Simulation summary

According to DFT-LDA, the neutral H interstitial in Ge₅C (space group P3m1) (C-rich case, periodic cell with 24 atoms) (remark: doubtful: it includes the strain energy of another functional's geometry) has a formation enthalpy of -0.72 eV.

At the PET-OMat-S (machine-learned potential) level, a neutral S-on-Se antisite defect (site 3 of 3) in WMoSSe₃ (space group P3m1) (supercell size: 24 atoms, reference: pure elements) (remark: doubtful: it includes the strain energy of another functional's geometry) shows a formation enthalpy of -0.36 eV.

At the r²SCAN level, the neutral Ge vacancy in GeSiO₄ (space group P2/c) (supercell size: 24 atoms, reference: pure elements) (remark: doubtful: it includes the strain energy of another functional's geometry) shows a formation enthalpy of 10.96 eV.

According to PBE+D3(BJ), the neutral Pt vacancy (next to 2 S, 4 Se and 2 Ta) in TaPt₃S₂Se₆ (space group Pm) (supercell size: 36 atoms, reference: pure elements) (remark: doubtful) has a formation enthalpy of 1.88 eV.